Calculated properties

Si (space group Fd-3m, #227), V_Si at the 90° Shockley partial dislocation line, Burgers vector 1/6⟨112⟩, line along ⟨110⟩, glide plane (111), core structure: glide set, with the double-period reconstruction, one defect per 15.4 Å of line; r²SCAN (remark: this method missed its lab check); defect–dislocation interaction energy, attraction counted as positive, Fermi energy 0.07 eV above the valence band edge: 2.02 eV; defect–dislocation interaction energy, attraction counted as positive, Fermi energy 0.59 eV above the valence band edge: 1.99 eV